Calculated properties

When Pt2Si(112) [I4/mmm] grown on Pd4Se(100) [P-42_1c] is calculated with r2SCAN+rVV10 (remark: the work of separation and contact potential missed their lab checks), the contact potential difference V_CPD is 0.33 eV.

When YGe3(010) [Cmcm] grown on NdHg(110) [Pm-3m] is calculated with r2SCAN+rVV10 (remark: the work of separation and contact potential missed their lab checks), the contact potential difference V_CPD is 1.52 eV.

When TiAl(110) [P4/mmm] grown on TaN(11-20) [P-62m] is calculated with r2SCAN+rVV10, the contact potential difference V_CPD is -0.85 eV.

When HfH2(101) [I4/mmm] grown on SiTe2(10-10) [P-3m1] is calculated with r2SCAN+rVV10 (remark: the work of separation missed its lab check), the contact potential difference V_CPD is -1.49 eV.

We ran r2SCAN+rVV10 on TiW(110) [Fd-3m] [bcc (110)] grown on Pd2Si(10-10) [P-62m] (remark: the work of separation and contact potential missed their lab checks) and found that its contact potential difference V_CPD is -0.26 eV.

We ran r2SCAN+rVV10 on PdSb2(111) [Pa-3] grown on Ni(111) [Fm-3m] (remark: the work of separation and contact potential missed their lab checks) and found that its contact potential difference V_CPD is -0.35 eV.

When P21/c Co2Al9(101) on Pm-3n V3Sn(111) is calculated with r2SCAN+rVV10 (remark: the work of separation and contact potential missed their lab checks), the contact potential difference V_CPD is 0.17 eV.

When WN(10-10) [P-6m2] grown on TaN(11-20) [P-62m] is calculated with r2SCAN+rVV10, the contact potential difference V_CPD is 0.12 eV.

We ran r2SCAN+rVV10 on TiAl3(112) [I4/mmm] grown on Bi2Ru2O7(100) [Fd-3m] (remark: the work of separation missed its lab check) and found that its contact potential difference V_CPD is -0.65 eV.